Computed values

Calculations on the reaction OH* + tBuOH → OtBu* + H2O (surface group's replacement) on hydroxylated anatase TiO2(001) with 4.7 terminal OH/nm² (1.28 nm² surface cell) with r²SCAN+rVV10 yield a Bader charge of the reacting Ti atom at the transition state of 2.33 e and a Bader charge of the reacting H atom at the transition state of 0.64 e.